As measured, LiTaO3 (R3c) has a band gap of 4.6 eV. According to vdW-DF, ferroelectric LiTaO$_{3}$ has a calculated band gap of 3.7 eV. According to GGA-PBE, the (001) surface of Li2TiF6 (space group P42/mnm) (18.1 Å film) has a calculated band gap of 4.5 eV. At the GGA-PBE level, a cubic PdFe$_{3}$(110) slab (space group #225) (6.2 Å thick layer) shows a calculated band gap of 0.0 eV. According to GGA-PBEsol, a monoclinic BiSb(001) slab (space group #13) (12.8 Å thick layer) has a calculated band gap of 0.0 eV. According to r²SCAN, monoclinic LiAgF$_{4}$ (space group #14) has a calculated band gap of 2.0 eV. According to HSE, the (010) surface of GeSi2N4 (space group P21/m) (4.4 Å film) has a calculated band gap of 1.7 eV. At the GGA-PBEsol level, the (11-20) surface of Al3B2P2As3 (space group R3m) (3.7 Å film) shows a calculated band gap of 1.6 eV. According to r²SCAN, the (001) surface of Li4RhH4 (space group I4/m) (4.1 Å film) has a calculated band gap of 0.0 eV. According to GGA-PBE, a film with its surfaces parallel to the (11$\bar{2}$0) planes of TiS (ca. 8 Å thick, outermost sulfur exchanged for oxygen) has a calculated band gap of 0.0 eV. As measured, GaS (β) has a band gap of 2.5 eV (indirect). According to HSE06@PBE, hexagonal GaS (space group #186) has a calculated band gap of 2.3 eV. As measured, SnO2 (tetragonal, P42/mnm) has a band gap of 3.6 eV. According to HSE06@PBE, tetragonal SnO$_{2}$ (space group #122) has a calculated band gap of 3.8 eV. According to HSE, rutile-type CaBr$_{2}$ has a calculated band gap of 5.6 eV.